Simulation summary

1. tetragonal ZrV2Ga2 intermetallic [I4/mmm, No. 139]: DFT-r2SCAN principal component of the electric field gradient at the zirconium site 1.61 ×10²¹ V/m², asymmetry parameter η of the Zr EFG tensor 0.00, magnitude of CQ(Zr) 6.85 MHz, highest NQR transition frequency for Zr 2.05 MHz, principal component of the electric field gradient at the vanadium site -0.53 ×10²¹ V/m², asymmetry parameter η of the V EFG tensor 0.00
2. tetragonal Pb2CuO2Cl2 [I4/mmm, No. 139]: r2SCAN+rVV10 magnetic moment per atom 0.00 Bohr magnetons per atom
3. trigonal Ir2PdZn6 intermetallic [P-31m, No. 162]: DFT-r2SCAN interband contribution to ε2 at 3 eV 7.5, interband contribution to ε2 at 5 eV 11
4. tetragonal Tl2CaP4O12 [I-4, No. 82]: DFT-r2SCAN principal component of the electric field gradient at the thallium site -8.35 ×10²¹ V/m², asymmetry parameter η of the Tl EFG tensor 0.56, principal component of the electric field gradient at the calcium site -0.34 ×10²¹ V/m², asymmetry parameter η of the Ca EFG tensor 0.00, magnitude of CQ(Ca) 0.332 MHz, highest NQR transition frequency for Ca 0.071 MHz